- amorphous Ga-Zn-O with Ga:Zn = 5:1, O atom (bonded to 2 Ga and 1 Zn; 1.89 Å from the defect) at interstitial H (charge +1; as a hydroxyl; nearest metals Ga at 2.4 Å, Ga at 2.4 Å, Ga at 2.5 Å, Ga at 2.9 Å and Zn at 3.1 Å): DFT (r2SCAN) (remark: such values missed their lab check; a learned potential made the glass) ¹⁷O QCC (C_Q) -4.88 MHz, EFG tensor asymmetry 0.73
- amorphous In-Ga-O with In:Ga = 2:1, O atom (bonded to 3 In and 1 Ga; 3.81 Å from the defect) at an O vacancy (charge +2; the missing O was bonded to 4 In; nearest metals In at 1.8 Å, In at 2.3 Å, In at 2.5 Å, In at 2.8 Å and Ga at 3.5 Å): DFT (r2SCAN) (remark: such values missed their lab check; a learned potential made the glass; includes a lasting rearrangement of the glass; the sign means little, as η is near 1) ¹⁷O QCC (C_Q) -2.45 MHz, EFG tensor asymmetry 0.97
- amorphous 2:3:1 indium-gallium-zinc oxide, O atom (bonded to 2 In and 2 Ga; 3.56 Å from the defect) at interstitial H (charge -1; as H on metal; nearest metals Ga at 1.7 Å, In at 1.9 Å, Ga at 2.8 Å, Ga at 3.0 Å and Ga at 3.0 Å): DFT (r2SCAN) (remark: such values missed their lab check; a learned potential made the glass; usually not the lowest form at this charge) ¹⁷O QCC (C_Q) 3.21 MHz, EFG tensor asymmetry 0.48
- amorphous In-Zn-O with In:Zn = 2:1, O atom (bonded to 2 In and 2 Zn; 3.48 Å from the defect) at interstitial H (charge +1; as a hydroxyl; nearest metals Zn at 2.5 Å, In at 2.6 Å, In at 2.7 Å, In at 3.1 Å and Zn at 3.1 Å): LAK on r2SCAN geometries (remark: such values missed their lab check; a learned potential made the glass; includes a lasting rearrangement of the glass) ¹⁷O QCC (C_Q) 2.45 MHz
- amorphous In-Ga oxide (In:Ga = 1:5), O atom (bonded to 1 In and 2 Ga at 1.82 to 2.15 Å), defect-free, quenched sample 4: DFT (r2SCAN) (remark: such values missed their lab check; a learned potential made the glass) ¹⁷O QCC (C_Q) 6.10 MHz, EFG tensor asymmetry 0.31
- amorphous 2:1:2 indium-gallium-zinc oxide, O atom (bonded to 1 In and 2 Zn; 2.90 Å from the defect) at interstitial H (charge -1; as a hydroxyl; nearest metals In at 2.7 Å, Zn at 2.7 Å, Zn at 2.7 Å, Ga at 2.9 Å and Zn at 3.0 Å): HSE06 on r2SCAN geometries (remark: such values missed their lab check; a learned potential made the glass; metals trap two of the electrons, and in HSE06 such forms are almost never as stable as charge +1; includes a lasting rearrangement of the glass) ¹⁷O QCC (C_Q) 5.92 MHz
- amorphous Ga-Zn-O with Ga:Zn = 1:1, O atom (bonded to 2 Ga and 1 Zn; 2.44 Å from the defect) at an O vacancy (charge +2; the missing O was bonded to 1 Ga and 3 Zn; nearest metals Ga at 2.1 Å, Zn at 2.2 Å, Zn at 2.3 Å, Zn at 2.4 Å and Zn at 3.7 Å): LAK on r2SCAN geometries (remark: such values missed their lab check; a learned potential made the glass) ¹⁷O QCC (C_Q) 4.36 MHz
- amorphous InGaZnO4, O atom (bonded to 2 In and 1 Ga; 2.96 Å from the defect) at an O vacancy with one H 4.2 Å away (charge -1; as H on metal; the missing O was bonded to 2 In, 1 Ga and 1 Zn; the metals nearest to the vacant site are In at 1.6 Å, In at 2.0 Å, Zn at 2.2 Å, Ga at 3.3 Å and Ga at 3.4 Å): DFT (r2SCAN) (remark: such values missed their lab check; a learned potential made the glass; metals trap two of the electrons, and in HSE06 such forms are almost never as stable as charge +1) ¹⁷O QCC (C_Q) 6.07 MHz, EFG tensor asymmetry 0.33
- amorphous Ga-Zn oxide (Ga:Zn = 2:1), O atom (bonded to 2 Ga and 1 Zn; 2.82 Å from the defect) at an O vacancy (charge +2; the missing O was bonded to 2 Ga and 1 Zn; nearest metals Ga at 2.3 Å, Ga at 2.5 Å, Ga at 2.6 Å, Zn at 3.1 Å and Ga at 3.4 Å): LAK on r2SCAN geometries (remark: such values missed their lab check; a learned potential made the glass) ¹⁷O QCC (C_Q) 5.92 MHz
- amorphous In-Ga-Zn oxide (In:Ga:Zn = 2:1:3), O atom (bonded to 1 Ga and 2 Zn; 2.90 Å from the defect) at interstitial H (charge -1; as a hydroxyl; nearest metals Ga at 2.3 Å, Zn at 2.6 Å, Ga at 2.6 Å, In at 2.8 Å and In at 2.8 Å): HSE06 on r2SCAN geometries (remark: such values missed their lab check; a learned potential made the glass; metals trap two of the electrons, and in HSE06 such forms are almost never as stable as charge +1; includes a lasting rearrangement of the glass) ¹⁷O QCC (C_Q) 3.73 MHz
- amorphous 3:2:1 indium-gallium-zinc oxide, O atom (bonded to 1 In, 1 Ga and 1 Zn; 3.15 Å from the defect) at interstitial H (charge -1; as a hydroxyl; nearest metals Ga at 2.3 Å, In at 2.3 Å, In at 2.6 Å, In at 2.9 Å and Ga at 2.9 Å): HSE06 on r2SCAN geometries (remark: such values missed their lab check; a learned potential made the glass; it may ionize in a larger cell; metals trap two of the electrons, and in HSE06 such forms are almost never as stable as charge +1) ¹⁷O QCC (C_Q) 5.93 MHz
- amorphous Ga-Zn oxide (Ga:Zn = 1:5), O atom (bonded to 1 Ga and 3 Zn; 2.95 Å from the defect) at interstitial H (charge -1; as H on metal; nearest metals Zn at 1.7 Å, Zn at 2.0 Å, Zn at 2.4 Å, Zn at 2.5 Å and Zn at 2.9 Å): HSE06 on r2SCAN geometries (remark: such values missed their lab check; a learned potential made the glass; usually not the lowest form at this charge) ¹⁷O QCC (C_Q) -3.03 MHz
- amorphous 1:4:1 indium-gallium-zinc oxide, O atom (bonded to 3 Ga and 1 Zn at 1.87 to 2.17 Å), quenched, defect-free, sample ID 7: DFT (r2SCAN) (remark: such values missed their lab check; a learned potential made the glass) ¹⁷O QCC (C_Q) -3.04 MHz, EFG tensor asymmetry 0.52
- amorphous 1:1:2 indium-gallium-zinc oxide, O atom (neighbours Zn at 1.96 Å (which has 4 O), Ga at 2.03 Å (5 O), In at 2.11 Å (6 O), In at 2.29 Å (5 O); 2.42 Å from the defect) at interstitial H (charge -1; as H on metal; nearest metals Ga at 1.7 Å, Zn at 2.2 Å, In at 2.2 Å, Zn at 2.8 Å and In at 3.1 Å): DFT (r2SCAN) (remark: such values missed their lab check; a learned potential made the glass; usually not the lowest form at this charge; the sign means little, as η is near 1) ¹⁷O QCC (C_Q) 1.33 MHz, EFG tensor asymmetry 0.89
- amorphous Ga-Zn-O with Ga:Zn = 1:2, O atom (bonded to 4 Zn; 3.10 Å from the defect) at an O vacancy holding one H (charge -1; as H on metal; the missing O was bonded to 4 Zn; nearest metals Zn at 1.7 Å, Zn at 2.0 Å, Zn at 2.3 Å, Zn at 2.7 Å and Zn at 3.3 Å): LAK on r2SCAN geometries (remark: such values missed their lab check; a learned potential made the glass; it may ionize in a larger cell; metals trap two of the electrons, and in HSE06 such forms are almost never as stable as charge +1; includes a lasting rearrangement of the glass) ¹⁷O QCC (C_Q) -2.20 MHz
- amorphous In-Ga-Zn oxide (In:Ga:Zn = 3:1:1), O atom (bonded to 1 In and 2 Ga; 2.56 Å from the defect) at interstitial H (charge -1; as a hydroxyl; nearest metals Ga at 2.4 Å, Zn at 2.5 Å, In at 2.6 Å, In at 2.8 Å and In at 2.9 Å): LAK on r2SCAN geometries (remark: such values missed their lab check; a learned potential made the glass; it may ionize in a larger cell; metals trap two of the electrons, and in HSE06 such forms are almost never as stable as charge +1; includes a lasting rearrangement of the glass) ¹⁷O QCC (C_Q) 5.72 MHz
- amorphous Ga2O3, O atom (bonded to 3 Ga; 2.66 Å from the defect) (the higher in coupling of 2 such) at an O vacancy holding one H (charge -1; as H on metal; the missing O was bonded to 3 Ga; nearest metals Ga at 1.5 Å, Ga at 1.8 Å, Ga at 2.2 Å, Ga at 3.3 Å and Ga at 3.4 Å): DFT (r2SCAN) (remark: such values missed their lab check; a learned potential made the glass; metals trap two of the electrons) ¹⁷O QCC (C_Q) 6.72 MHz, EFG tensor asymmetry 0.38
- amorphous In-Ga-O with In:Ga = 1:2, O atom (bonded to 2 In and 2 Ga; 2.91 Å from the defect) at an O vacancy (charge +2; the missing O was bonded to 3 Ga; nearest metals Ga at 2.2 Å, Ga at 2.6 Å, Ga at 2.6 Å, Ga at 3.1 Å and Ga at 3.2 Å): LAK on r2SCAN geometries (remark: such values missed their lab check; a learned potential made the glass; includes a lasting rearrangement of the glass) ¹⁷O QCC (C_Q) -1.42 MHz
- amorphous In-Zn-O with In:Zn = 1:2, O atom (bonded to 2 In and 2 Zn at 1.90 to 2.31 Å), quenched, defect-free, sample ID 6: HSE06 on r2SCAN geometries (remark: such values missed their lab check; a learned potential made the glass) ¹⁷O QCC (C_Q) -2.20 MHz
- amorphous In-Ga oxide (In:Ga = 3:1), O atom (bonded to 2 In and 1 Ga; 3.18 Å from the defect) at an O vacancy (charge 0; the missing O was bonded to 4 In; nearest metals In at 1.7 Å, In at 2.3 Å, In at 2.6 Å, In at 2.7 Å and Ga at 2.9 Å): DFT (r2SCAN) (remark: such values missed their lab check; a learned potential made the glass; it may ionize in a larger cell) ¹⁷O QCC (C_Q) 3.75 MHz, EFG tensor asymmetry 0.17
- amorphous In-Zn oxide (In:Zn = 5:1), O atom (bonded to 3 In and 1 Zn; 3.55 Å from the defect) at an O vacancy (charge 0; the missing O was bonded to 3 In; nearest metals In at 1.6 Å, In at 1.7 Å, In at 2.0 Å and In at 3.8 Å): HSE06 on r2SCAN geometries (remark: such values missed their lab check; a learned potential made the glass; the sign means little, as η is near 1) ¹⁷O QCC (C_Q) -3.38 MHz
- amorphous 10:1:1 indium-gallium-zinc oxide, O atom (bonded to 2 In and 1 Zn; 3.92 Å from the defect) at an O vacancy (charge +2; the missing O was bonded to 4 In; nearest metals In at 2.1 Å, In at 2.2 Å, In at 2.5 Å, In at 2.6 Å and Zn at 3.4 Å): HSE06 on r2SCAN geometries (remark: such values missed their lab check; a learned potential made the glass) ¹⁷O QCC (C_Q) 4.93 MHz
- amorphous 5:1:6 indium-gallium-zinc oxide, O atom (bonded to 1 In and 2 Zn at 1.90 to 2.09 Å), quenched, defect-free, sample ID 6: HSE06 on r2SCAN geometries (remark: such values missed their lab check; a learned potential made the glass) ¹⁷O QCC (C_Q) -3.38 MHz
- amorphous 1:3:6 indium-gallium-zinc oxide, O atom (bonded to 2 Ga and 1 Zn; 3.80 Å from the defect) at an O vacancy holding one H (charge -1; as H on metal; the missing O was bonded to 1 In, 1 Ga and 2 Zn; nearest metals Zn at 1.9 Å, Zn at 2.0 Å, Ga at 2.0 Å, In at 2.2 Å and Zn at 2.8 Å): HSE06 on r2SCAN geometries (remark: such values missed their lab check; a learned potential made the glass; it may ionize in a larger cell; metals trap two of the electrons, and in HSE06 such forms are almost never as stable as charge +1) ¹⁷O QCC (C_Q) 5.00 MHz
- amorphous 4:1:1 indium-gallium-zinc oxide, O atom (bonded to 4 In at 2.19 to 2.22 Å), quenched, defect-free, sample ID 5: HSE06 on r2SCAN geometries (remark: such values missed their lab check; a learned potential made the glass) ¹⁷O QCC (C_Q) 3.98 MHz
- amorphous In-Zn oxide (In:Zn = 1:3), O atom (bonded to 4 Zn; 2.97 Å from the defect) at an O vacancy (charge 0; the missing O was bonded to 4 Zn; nearest metals Zn at 1.2 Å, Zn at 1.5 Å, Zn at 2.6 Å, Zn at 3.0 Å and Zn at 3.0 Å): HSE06 on r2SCAN geometries (remark: such values missed their lab check; a learned potential made the glass; it may ionize in a larger cell; includes a lasting rearrangement of the glass) ¹⁷O QCC (C_Q) -2.40 MHz
- amorphous In-Ga-O with In:Ga = 1:1, O atom (bonded to 2 In and 2 Ga; 3.32 Å from the defect) at an O vacancy holding one H (charge +1; as H on metal; the missing O was bonded to 1 In and 2 Ga; nearest metals Ga at 1.6 Å, In at 2.1 Å, Ga at 2.1 Å, In at 3.5 Å and Ga at 3.7 Å): HSE06 on r2SCAN geometries (remark: such values missed their lab check; a learned potential made the glass; the sign means little, as η is near 1) ¹⁷O QCC (C_Q) 2.54 MHz